At the PBEsol on HSE06 geometries level, a copper substitutional on yttrium (CuY) in bixbyite Y₂O₃ (charge +1, spin 1/2, on the Y site with 6 O at a mean 2.28 Å, about C1 symmetry, nucleus: Y with 6 O at 2.21 to 2.37 Å, 2.37 Å from the atom with the most spin) (remark: hardly checked against measurements for such a metal; the isotropic part lacks core polarization) shows a ⁸⁹Y Fermi contact coupling a_iso of 4.01 MHz and an anisotropic ⁸⁹Y hyperfine parameter b (A∥ = a + 2b) of 0.07 MHz.